Computed values

crystal	space group	case	method	mean distance to the nearest neighbour [Å]	shortest distance from Si to its first shell of neighbours [Å]	longest distance from Si to its first shell of neighbours [Å]
NbMoTiVSi4	Pmm2	+2.4% biaxial strain in the (010) plane, other dimensions held	DFT-PBEsol	2.581	2.542	3.159